First-principles data

amorphous InGaZnO4, In atom (neighbours O at 2.07, 2.09, 2.11, 2.12 and 2.30 Å; nearest metal Zn at 3.02 Å; 5.78 Å from the defect) at an O vacancy holding one H (charge 0; as H on metal; the missing O was bonded to 1 Ga and 2 Zn; nearest metals Zn at 1.9 Å, Ga at 1.9 Å, Zn at 2.2 Å, Ga at 2.8 Å and Zn at 2.9 Å) by LAK on r²SCAN geometries (remark: a learned potential made the glass; the structure isn't a minimum in HSE06; this form is never the stable one in HSE06) => l = 0 component of the spin population in the atom's PAW augmentation sphere 0.001 electrons, p component of the local spin magnetization in the PAW sphere 0.002 electrons, atomic d spin population ρd within the PAW radius 0.002 electrons